DFT results

Zr₂Co₂Ga [Immm]
functional: r2SCAN
shear modulus: 55.3 GPa
Young's modulus: 147 GPa
Poisson ratio: 0.33
density: 7.69 g/cm³
hydrostatic bulk modulus: 142 GPa
universal anisotropy index: 0.41

Mg₃NiAg₂ [P4/mmm]
functional: r2SCAN
mean Bader charge (Mg): 1.55 e
mean Bader charge (Ni): -1.80 e
mean Bader charge (Ag): -1.43 e

TaVAl [Amm2]
functional: r2SCAN
states at the Fermi level: 0.65 per eV per atom

Ag₅Sb [P-62m]
functional: r2SCAN
permittivity at 633 nm (ε1): -6.6
permittivity at 633 nm (ε2): 26